Within PBEsol, matlockite PbFCl (uniaxial [001] strain of -1.5%) is found to have a static dielectric constant κ of 39.